DFT results

According to r2SCAN+rVV10, a surface Si atom (bonded to 4 Ni and Si, and to Mo of the adsorbate; 0.2 Å above the adsorbate-free surface's top heavy atom) beside reacted MoOCl4 (split into Cl3MoO (on Ni and Si) and Cl (on Si)) on bare NiSi(010), in the setting Pnma, whose b is the shortest axis (coverage 0.89 per nm²) (remark: the thin slab distorts; the surface is metastable, as it has a lower form; other products may be lower) has a shortest Si-Ni bond distance of 2.29 Å, a max. Si-Ni bond distance of 2.51 Å, a bond length d(Si-Si) of 2.53 Å and an interatomic distance of the Si-Mo bond (substrate to adsorbate) of 2.43 Å.